Computed values

- Ta2MoPd9 (space group P4/mmm), (001)-plane biaxial strain: +3.6%: MVS D(E) averaged from about 0.4 eV below to about 0.4 eV above EF 0.664 states/eV per atom, electron spin polarization in an energy window around EF 38.80 %, highest spin moment of any atom 2.768 μ_B
- ZrMn6GaSn5 (space group P-6m2), with the lattice vectors of ZrMn6GaPb5: optPBE-vdW D(E) averaged from about 0.4 eV below to about 0.4 eV above EF 0.717 states/eV per atom, electron spin polarization in an energy window around EF -17.23 %, highest spin moment of any atom 2.500 μ_B
- Co4Pt (space group I4/m), spin spiral with a rotation angle of 120°: PBEsol D(E) averaged from about 0.4 eV below to about 0.4 eV above EF 2.097 states/eV per atom, highest spin moment of any atom 1.003 μ_B, energy referenced to the solution from a parallel initial spin alignment 177.0 meV per Co atom
- V3AlN2 (space group P63/mmc): HSE06 D(E) averaged from about 0.4 eV below to about 0.4 eV above EF 0.616 states/eV per atom
- ZrSn3S7Te (space group P3m1), -1.6% uniaxial deformation along [1-100]: rev-vdW-DF2 D(E) averaged from about 0.4 eV below to about 0.4 eV above EF 0.222 states/eV per atom, strain-induced change in total energy 1.795 meV per atom, uniaxial tensile stress (negative in compression) -1.510 GPa
- PtPd3Fe4 (space group I4/mmm), spin-paired calculation: PBEsol D(E) averaged from about 0.4 eV below to about 0.4 eV above EF 2.128 states/eV per atom, total energy with respect to the ferromagnetically initialised solution 674.1 meV per Fe atom
- Cu4O3 (space group I4_1/amd): r²SCAN (remark: doubtful: the average over energy may be far from the value at the Fermi level itself, and can even change the other way) D(E) averaged from about 0.4 eV below to about 0.4 eV above EF 0.190 states/eV per atom
- La3Pd4Pb4 (space group Immm): TM D(E) averaged from about 0.4 eV below to about 0.4 eV above EF 0.633 states/eV per atom
- WTiMo2Te8 (space group Imm2): TASK D(E) averaged from about 0.4 eV below to about 0.4 eV above EF 0.343 states/eV per atom
- RuPtCuAl3 (space group Cmmm): r²SCAN D(E) averaged from about 0.4 eV below to about 0.4 eV above EF 0.291 states/eV per atom
- SrPdIn3Ga (space group Cm): r²SCAN D(E) averaged from about 0.4 eV below to about 0.4 eV above EF 0.363 states/eV per atom
- Nb2SSeTe2 (space group P3m1), P3m1 order with 4% unlike pairs: rev-vdW-DF2 D(E) averaged from about 0.4 eV below to about 0.4 eV above EF 0.832 states/eV per atom, total energy with respect to the P3m1 configuration with 8% unlike-atom pairs 11.49 meV per atom
- Au6Sn2Bi3Sb (space group Amm2), -0.8% uniaxial strain along [001]: r²SCAN D(E) averaged from about 0.4 eV below to about 0.4 eV above EF 0.423 states/eV per atom, strain-induced change in total energy 0.698 meV per atom, uniaxial tensile stress (negative in compression) -1.065 GPa
- MgWSe4 (space group P2/c): PBEsol D(E) averaged from about 0.4 eV below to about 0.4 eV above EF 0.308 states/eV per atom
- FePt3Ni8 (space group P2/m), (100)-plane biaxial strain: -3%: PBEsol D(E) averaged from about 0.4 eV below to about 0.4 eV above EF 1.323 states/eV per atom, electron spin polarization in an energy window around EF -41.62 %, highest spin moment of any atom 2.842 μ_B, average in-plane stress (tensile positive) -11.86 GPa
- W3MoN4 (space group Pmm2): PBEsol D(E) averaged from about 0.4 eV below to about 0.4 eV above EF 0.516 states/eV per atom, ΔE relative to the Imm2 configuration -0.553 meV per atom
- CuNiAl12 (space group R-3): BEEF-vdW D(E) averaged from about 0.4 eV below to about 0.4 eV above EF 0.394 states/eV per atom
- VW3Se8 (space group Imm2): rev-vdW-DF2 D(E) averaged from about 0.4 eV below to about 0.4 eV above EF 0.344 states/eV per atom
- ordered In0.625Ga0.125Al0.25Sb (space group Cm), biaxially strained by +3% in the (001) plane, cell otherwise fixed: PBEsol D(E) averaged from about 0.4 eV below to about 0.4 eV above EF 0.412 states/eV per atom, average in-plane stress (tensile positive) 2.651 GPa
- Yb4SiSe3 (space group Cmmm): SG4 D(E) averaged from about 0.4 eV below to about 0.4 eV above EF 0.588 states/eV per atom
- orthorhombic SrRuO3: TM D(E) averaged from about 0.4 eV below to about 0.4 eV above EF 0.860 states/eV per atom
- ordered Hf2Te0.5S0.5 (space group Pmma): HSE06 D(E) averaged from about 0.4 eV below to about 0.4 eV above EF 0.360 states/eV per atom
- NaFeH3 (space group P6_3/mmc), all spins aligned parallel: AM05 D(E) averaged from about 0.4 eV below to about 0.4 eV above EF 0.409 states/eV per atom, electron spin polarization in an energy window around EF -59.43 %, highest spin moment of any atom 1.770 μ_B
- Zr3O (space group P-31c): PBEsol D(E) averaged from about 0.4 eV below to about 0.4 eV above EF 0.581 states/eV per atom